Calculated properties

Compound & Space group & Case & Functional & Result \\
\hline
N$_3$V$_2$Zr(10$\bar{1}$0) surface & P$\bar{3}$m1 & 10.5 Å thin film & r2SCAN & mean nearest-neighbour (NN) spacing 2.002 Å; slab thickness between the outermost nuclei 9.423 Å; minimum nearest-neighbour distance 1.857 Å \\
Cr3Si-type AlNb$_3$ & - & - & PBEsol & mean density of states in a window of roughly ±0.4 eV centred on E$_F$ 1.282 states/eV per atom \\